Calculated properties

Ba₆SnPbO₂ [No. 225] by SevenNet-0 (machine-learned potential) → bulk modulus 42 GPa